Computed values

## •Si≡SiO2 dangling-bond center close to the interface between SiO₂ and (110)-oriented Si₀.₇₅Ge₀.₂₅ biaxially strained to Si, 1.4 Å into the amorphous SiO2 from interface 1, total charge 0, reaction: Si• + H2S → Si-SH + H
HISS results
remark: one path at one site in one model; the bonds that change differ from those named; the released atom ends up bonded, not free; an end point may not be fully relaxed; the path dips below its start; not checked against measurements
relative energy of the initial state (zero: separated neutral dangling bond and H₂S gas molecule): 0.71 eV